Computed values

formula & space group & system & functional & result \\
\hline
Ca3YAl8 & P3m1 & - & PET-OMat-S (machine-learned potential) & c$_{44}$ 43.50 GPa; VRH Poisson's ratio 0.196; polycrystalline longitudinal sound velocity 6.616 km s⁻¹; S-wave velocity of the polycrystalline material 4.069 km s⁻¹; Θ$_{D}$ (elastic) 482.9 K \\
LaSr$_{2}$Ca$_{3}$ & P4/mmm & - & PET-MAD-S 1.6 (machine-learned potential) & c$_{44}$ 16.93 GPa; VRH Poisson's ratio 0.293; polycrystalline longitudinal sound velocity 2.970 km s⁻¹; S-wave velocity of the polycrystalline material 1.607 km s⁻¹; Θ$_{D}$ (elastic) 149.5 K \\
LaGa$_{4}$ & I4/mmm & - & MACE-MPA-0 (machine-learned potential) & c$_{44}$ 36.13 GPa; VRH Poisson's ratio 0.329; polycrystalline longitudinal sound velocity 3.705 km s⁻¹; S-wave velocity of the polycrystalline material 1.869 km s⁻¹; Θ$_{D}$ (elastic) 226.8 K \\
La$_{2}$SeSHF & P$\bar{6}$m2 & (2+2) SL & SevenNet-l3i5 (machine-learned potential) & c$_{44}$ 34.85 GPa; VRH Poisson's ratio 0.288; polycrystalline longitudinal sound velocity 4.686 km s⁻¹; S-wave velocity of the polycrystalline material 2.558 km s⁻¹; Θ$_{D}$ (elastic) 313.8 K \\
Mg2TeH2 & I4/mmm & - & PET-MAD-S 1.6 (machine-learned potential) & c$_{44}$ 14.44 GPa; VRH Poisson's ratio 0.307; polycrystalline longitudinal sound velocity 4.766 km s⁻¹; S-wave velocity of the polycrystalline material 2.517 km s⁻¹; Θ$_{D}$ (elastic) 341.5 K \\
Ca$_{2}$MgN$_{6}$C$_{6}$O$_{6}$ & R$\bar{3}$ & - & MACE-MPA-0 (machine-learned potential) & c$_{44}$ 11.87 GPa; VRH Poisson's ratio 0.322 \\
MgTiRuIr & F$\bar{4}$3m & - & PBEsol & c$_{44}$ 94.19 GPa; VRH Poisson's ratio 0.303; polycrystalline longitudinal sound velocity 5.501 km s⁻¹; S-wave velocity of the polycrystalline material 2.922 km s⁻¹; Θ$_{D}$ (elastic) 400.4 K \\
Sc$_{5}$Co$_{4}$Ni & P4/mmm & - & SevenNet-l3i5 (machine-learned potential) & c$_{44}$ 24.57 GPa; VRH Poisson's ratio 0.382; polycrystalline longitudinal sound velocity 5.302 km s⁻¹; S-wave velocity of the polycrystalline material 2.320 km s⁻¹; Θ$_{D}$ (elastic) 313.7 K \\